{"compound": "CaNi4O6", "space_group": "Cmcm", "method": "r²SCAN+U", "normalized volume derivative of the magnetic moment, (V/M)(dM/dV)": 0.32, "bulk modulus (K) [GPa]": 169}
{"compound": "intermetallic LaCoIn₅", "space_group": "P4/mmm", "method": "r2SCAN meta-GGA", "normalized volume derivative of the magnetic moment, (V/M)(dM/dV)": 7.25, "bulk modulus (K) [GPa]": 63.8}
{"compound": "Cr2Co3Ir3", "space_group": "Pm", "method": "r2SCAN meta-GGA", "normalized volume derivative of the magnetic moment, (V/M)(dM/dV)": 1.64, "bulk modulus (K) [GPa]": 212}
{"compound": "erbium iron silicide ErFe₂Si₂", "space_group": "I4/mmm", "method": "r2SCAN meta-GGA", "remark": "4f moments left out", "normalized volume derivative of the magnetic moment, (V/M)(dM/dV)": 0.74, "bulk modulus (K) [GPa]": 130}